First-principles data

At the DFT (r2SCAN) level, a neutral Zr-site vacancy (VZr) (site 1 of 2) in Hf3Zr2CN4 (R3m, No. 160) (30-atom cell) shows a mean outward shift of the defect site's first shell of neighbours of 0.069 Å and a largest shift of a host atom of 0.088 Å.

At the r²SCAN+rVV10 level, neutral antisite Mn on the Te sublattice (MnTe) in MnNiSTe (R3m, No. 160) (28-atom cell) (remark: doubtful) shows a mean outward shift of the defect site's first shell of neighbours of -0.709 Å and a largest shift of a host atom of 0.756 Å.

According to DFT (r2SCAN), a neutral Al vacancy in Sc3InAl2N6 (C2/m) (36-atom cell) has a mean outward shift of the defect site's first shell of neighbours of 0.183 Å and a largest shift of a host atom of 0.248 Å.

At the DFT (r2SCAN) level, a neutral Cd-site vacancy (VCd) (next to 6 Te) in Pb6Cd2SeTe7 (Pm, No. 6) (32-atom cell) shows a mean outward shift of the defect site's first shell of neighbours of 0.062 Å and a largest shift of a host atom of 0.133 Å.

According to r²SCAN+D3(BJ), a neutral W-site vacancy (VW) (next to 2 S and 4 Se) in TaW3S5Se3 (Pm, No. 6) (24-atom cell) has a mean outward shift of the defect site's first shell of neighbours of 0.068 Å and a largest shift of a host atom of 0.480 Å.

According to r²SCAN+rVV10, neutral antisite Sb on the Ge sublattice (SbGe) (6-fold site) in Ge2Sb4STe7 (Cm, No. 8) (42-atom cell) has a mean outward shift of the defect site's first shell of neighbours of 0.071 Å and a largest shift of a host atom of 0.142 Å.

According to DFT (r2SCAN), a neutral La-site vacancy (VLa) in La2Cu3PtGe4 (P-4m2, No. 115) (30-atom cell) has a mean outward shift of the defect site's first shell of neighbours of -0.027 Å and a largest shift of a host atom of 0.078 Å.

According to DFT (r2SCAN), a neutral C-site vacancy (VC) (next to 2 Hf and 4 Nb) in HfNb3C2N2 (Cm, No. 8) (32-atom cell) has a mean outward shift of the defect site's first shell of neighbours of 0.025 Å and a largest shift of a host atom of 0.100 Å.

At the DFT (r2SCAN) level, a neutral Ti vacancy (site 1 of 3) in MgTi5Ni6 (C2/m) (24-atom cell) (remark: doubtful: the result may have an error that comes from the set-up or the analysis) shows a mean outward shift of the defect site's first shell of neighbours of 0.093 Å.

According to hybrid DFT (HSE06), a neutral Th-site vacancy (VTh) in ThFeH6 (R-3m, No. 166) (32-atom cell) has a mean outward shift of the defect site's first shell of neighbours of 0.082 Å and a largest shift of a host atom of 1.411 Å.

According to DFT (r2SCAN), a neutral Mg-on-Zn antisite in MgCdZn2O4 (I-42m) (32-atom cell) has a mean outward shift of the defect site's first shell of neighbours of -0.014 Å and a largest shift of a host atom of 0.023 Å.

According to DFT (r2SCAN), a neutral Ti-site vacancy (VTi) (site 1 of 2) in trititanium aluminide (Ti3Al) (I4/mmm, No. 139) (36-atom cell) has a mean outward shift of the defect site's first shell of neighbours of 0.015 Å and a largest shift of a host atom of 0.040 Å.

At the DFT (r2SCAN) level, a neutral C-site vacancy (v_C) (next to 1 Nb and 5 Ta) in Ta3NbV2C6 (P4mm, No. 99) (48-atom cell) shows a mean outward shift of the defect site's first shell of neighbours of 0.049 Å and a largest shift of a host atom of 0.112 Å.

According to hybrid DFT (HSE06), a neutral O-site vacancy (VO) (site 3 of 4) in MgHfTi2O7 (C2, No. 5) (33-atom cell) has a mean outward shift of the defect site's first shell of neighbours of -0.255 Å and a largest shift of a host atom of 0.360 Å.

At the DFT (PBEsol) level, a neutral Cr-site vacancy (VCr) in Rb3CrH6 (Fm-3m, No. 225) (40-atom cell) shows a mean outward shift of the defect site's first shell of neighbours of -0.733 Å and a largest shift of a host atom of 2.353 Å.

According to DFT (r2SCAN), a neutral Ge-site vacancy (VGe) (4-fold site) in Ba2Zn4InGe3 (P-4m2, No. 115) (30-atom cell) has a mean outward shift of the defect site's first shell of neighbours of 0.107 Å and a largest shift of a host atom of 0.168 Å.

According to r²SCAN+rVV10, neutral antisite Se on the Te sublattice (SeTe) (site 1 of 3) in W3MoSe2Te6 (P-6m2, No. 187) (36-atom cell) has a mean outward shift of the defect site's first shell of neighbours of -0.072 Å and a largest shift of a host atom of 0.073 Å.

At the DFT (r2SCAN) level, a neutral Al-site vacancy (VAl) in Ca2GaAl (Cmcm, No. 63) (32-atom cell) shows a mean outward shift of the defect site's first shell of neighbours of 0.017 Å and a largest shift of a host atom of 0.090 Å.

According to DFT (r2SCAN), a neutral Y vacancy in Y3PdNiCuAl3 (P3) (27-atom cell) has a mean outward shift of the defect site's first shell of neighbours of -0.044 Å and a largest shift of a host atom of 0.121 Å.

According to DFT (r2SCAN), a neutral Sn-on-Pt antisite in PtPdSn4 (P4/mmm) (24-atom cell) has a mean outward shift of the defect site's first shell of neighbours of 0.153 Å and a largest shift of a host atom of 0.154 Å.

According to DFT (r2SCAN), a neutral Sr-site vacancy (VSr) (site 1 of 2) in Sr3FeCu2O9 (P-3, No. 147) (45-atom cell) has a mean outward shift of the defect site's first shell of neighbours of 0.102 Å and a largest shift of a host atom of 0.115 Å.

According to DFT (r2SCAN), a neutral N-site vacancy (VN) (next to 2 Hf and 4 Zr) in Hf2Zr5NbN8 (P2/m, No. 10) (32-atom cell) has a mean outward shift of the defect site's first shell of neighbours of 0.045 Å and a largest shift of a host atom of 0.064 Å.

According to DFT (r2SCAN), neutral antisite Nb on the Ta sublattice (NbTa) (next to 6 Mo, 2 Nb and 6 Ta) in Ta4NbMo3 (Pmmm, No. 47) (32-atom cell) has a mean outward shift of the defect site's first shell of neighbours of 0.001 Å and a largest shift of a host atom of 0.011 Å.

At the DFT (r2SCAN) level, a neutral Cs vacancy in Cs2PdH2 (Pnnm) (30-atom cell) shows a mean outward shift of the defect site's first shell of neighbours of 0.290 Å and a largest shift of a host atom of 0.457 Å.

According to r²SCAN+rVV10, a neutral Nb-on-Te antisite (site 2 of 4) in NbW3Se4Te4 (Pm) (24-atom cell) has a mean outward shift of the defect site's first shell of neighbours of -0.181 Å and a largest shift of a host atom of 0.340 Å.

At the DFT (r2SCAN) level, a neutral Ga-site vacancy (VGa) (site 1 of 6) in Ga6P3AsSb2 (P3m1, No. 156) (36-atom cell) shows a mean outward shift of the defect site's first shell of neighbours of -0.251 Å and a largest shift of a host atom of 0.394 Å.

According to DFT (r2SCAN), a neutral S vacancy (site 5 of 8) in MgCd4Zn3S8 (Pm) (32-atom cell) has a mean outward shift of the defect site's first shell of neighbours of -0.451 Å and a largest shift of a host atom of 0.507 Å.

At the DFT (PBEsol) level, a neutral Te-site vacancy (VTe) in Ga2Se2Te (Cc, No. 9) (40-atom cell) shows a mean outward shift of the defect site's first shell of neighbours of -0.097 Å and a largest shift of a host atom of 0.696 Å.

According to DFT (PBEsol), a neutral Sn vacancy in In5Sn (R32) (24-atom cell) has a mean outward shift of the defect site's first shell of neighbours of -0.071 Å and a largest shift of a host atom of 0.090 Å.

At the DFT (r2SCAN) level, neutral antisite Zr on the Mg sublattice (ZrMg) (site 4 of 5) in CaMg14Zr (P4/mmm, No. 123) (32-atom cell) shows a mean outward shift of the defect site's first shell of neighbours of -0.019 Å and a largest shift of a host atom of 0.043 Å.

At the DFT (r2SCAN) level, a neutral Ba-site vacancy (VBa) in BaPd4SnP2 (P4/mmm, No. 123) (32-atom cell) shows a mean outward shift of the defect site's first shell of neighbours of -0.001 Å and a largest shift of a host atom of 0.026 Å.

According to DFT (PBEsol), a neutral As-site vacancy (VAs) (site 4 of 6) in In2Ga5As6Sb (Cm, No. 8) (42-atom cell) has a mean outward shift of the defect site's first shell of neighbours of -0.359 Å and a largest shift of a host atom of 1.094 Å.